DFT results

a mean-field microkinetic model on r2SCAN+rVV10//rev-vdW-DF2 (worse than guessing on published processes) predicts that Ru(0001) surface under thermal ALD of Ru with [RuCl₂(CO)₃]2, O₃ and H₂ supplied in turn (doses: 10 Pa for 2 s then 100 Pa for 10 s then 100 Pa for 10 s, with 5 s purges) (remark: this model missed its lab check; the model has no sink for the precursor's carbon, so any that stays limits growth) has an ALD window lower temperature limit, 50–400 °C scan of 200 °C.